Calculated properties

DD-PBE0 on HSE06 geometries run on 4H-carborundum (P6_3mc, #186), Ti_i, 4H polytype, charge +3, spin 1/2, about Cs symmetry, nucleus: C with 4 Si at 1.90 to 2.04 Å and 1 Ti at 2.06 Å, 2.06 Å from the atom with the most spin, mean of 2 alike finished: ¹³C isotropic hyperfine parameter a_iso = -2.50 MHz, axial component b of the carbon-13 hyperfine tensor (A∥ = a + 2b) = 5.76 MHz, atomic spin population (Voronoi partitioning) = 0.062 electrons